Simulation summary

reaction intermediate of MoO₂F₂ + AlI₃ → MoO₂FI + AlFI₂ (ligand exchange, gas phase), singlet state, after bond formation but before bond cleavage by ωB97M-V//ωB97X-D3(BJ) (remark: not checked against measurements) -> 298 K enthalpy referenced to the isolated reactants -97.0 kJ mol⁻¹
the reactant complex of the gas-phase protolysis Al(CH3)3 + N2H4 → Al(NH2NH)(CH3)2 + CH4, singlet by PBE0-D3(BJ)//ωB97X-D3(BJ) (remark: not checked against measurements) -> 298 K enthalpy referenced to the isolated reactants -104.0 kJ mol⁻¹
reactant complex of the gas-phase abstraction WH2Cp2 + NH2 → WHCp2 + NH3, S = 1/2 by PW6B95-D3(BJ)//ωB97X-D3(BJ) (remark: not checked against measurements; strong spin-orbit coupling is left out) -> 298 K enthalpy referenced to the isolated reactants -15.4 kJ mol⁻¹
pre-reaction complex of the gas-phase ligand exchange MoO₂Cl₂ + AlH₃ → MoH(O)₂Cl + AlH₂Cl, S = 0 by PW6B95-D3(BJ)//ωB97X-D3(BJ) (remark: not checked against measurements) -> 298 K enthalpy referenced to the isolated reactants -116.6 kJ mol⁻¹